Calculations on the reaction NiCp2* → Ni(cyclo[CCHCHCHCH])(Cp)* + H* on Ni/Si-terminated NiSi(111) precovered with 2.6 N(CH3)2 per nm² (1.54 nm² of surface per periodic cell) with harmonic transition-state theory on RPBE//rev-vdW-DF2 (remark: may be too fast, as any rise to the separated fragments isn't counted; the reactant is unbound in this method, so this means little) yield a log10 of the forward rate constant in s⁻¹ (200 °C) of 6.6, a log10 of the forward rate constant in s⁻¹ (300 °C) of 7.9 and a log10 of the forward rate constant in s⁻¹ (400 °C) of 8.8.
Calculations on a vacuum-separated Hf0.5Zr0.5O2 (001) slab containing 6 cation planes and constructed from the non-centrosymmetric orthorhombic structure (space group Pca2_1) (polar axis c, Hf and Zr in alternate planes, with 1 × (O²⁻ added on the positive face and O²⁻ taken off on the negative face) per 26 Å² cell, faces named by its polarization as cut) with PBEsol on r2SCAN+rVV10 geometries (remark: not checked against measurements; the film left that phase as it relaxed, and what it became depends on the search; rough, as the bare film leaves this phase) yield an energy change from the bare film (per pair of charges put on the faces, negative if favorable) of 0.000 eV.
Calculations on the reaction Cu(CH3N(CH2)CH2CH(CH3)O)* → Cu* + CH3N(CH2)CH2CH(CH3)O* on Al/Cu-terminated θ-CuAl2(101) with optB88-vdW//rev-vdW-DF2 (remark: the same calculation in rev-vdW-DF2 missed its lab check; the surface itself rearranges; an earlier saddle may be higher) yield an activation barrier from the adsorbed reactant of 0.60 eV.
With r2SCAN+rVV10//rev-vdW-DF2, we obtain for the reaction Rh(hfac)(CO)2* → Rh(CO)2* + hfac* on Rh(211) precovered with 5.6 O per nm² (1.78 nm² cell, hfac: hexafluoroacetylacetonate) (remark: the same calculation in rev-vdW-DF2 missed its lab check on clean surfaces' barriers; the slab's lower magnetic state isn't used; it binds differently on the clean surface; DFT didn't follow the whole path; the clean surface's value is doubtful) an energy of the transition state less that on the clean surface, both relative to the gas of 2.15 eV.
Calculations on an O atom (bonded to 2 In and 1 Zn; 2.70 Å from the defect) at interstitial H (charge +1; as a hydroxyl; nearest metals Zn at 2.4 Å, In at 2.6 Å, In at 2.7 Å, In at 3.0 Å and In at 3.1 Å) in amorphous In-Zn oxide (In:Zn = 5:1) with HSE06 on r2SCAN geometries (remark: such values missed their lab check; a learned potential made the glass) yield a quadrupole coupling C_Q of ¹⁷O of 4.91 MHz.
With r2SCAN+rVV10, we obtain for a surface Pd atom (bonded to H and 9 Pd, and to B of the adsorbate; 0.1 Å above the adsorbate-free surface's top heavy atom; one of 2 alike) beside reacted B2H6 (split into B2H5 (on Pd) and H (on Pd)) on clean Pd(111) surface (surface coverage 0.95 nm⁻²) (remark: other products may be lower) a bond length Pd-H of 1.72 Å, a shortest bond length Pd-Pd of 2.71 Å, a longest bond length Pd-Pd of 2.82 Å and a bond length Pd-B (to the adsorbate) of 2.22 Å.
Calculations on a boron–gallium defect pair (BGa–GaAs) in zinc blende GaAs (charge -1, spin 1/2, about Cs symmetry, nucleus: Ga with 1 Ga at 2.43 Å and 3 As at 2.48 to 2.50 Å, 2.43 Å from the atom with the most spin) with HSE06 yield a net spin on the atom (in its Voronoi cell) of 0.004 electrons, a net s spin on the atom (in its PAW sphere) of -0.004 electrons, a net p spin on the atom (in its PAW sphere) of -0.004 electrons and a net d spin on the atom (in its PAW sphere) of 0.005 electrons.
Calculations on palladium at the hafnium position (PdHf) in cubic HfN (Fm-3m) with PBEsol on r2SCAN geometries (remark: not checked against measurements) yield a solution energy (against bulk Pd and bulk Hf) of 4.17 eV.